Calculated properties

crystal & space group & theory & E$_{form}$ [eV/atom] \\
\hline
CsRb4I5 & Pmma & r²SCAN & -1.68 \\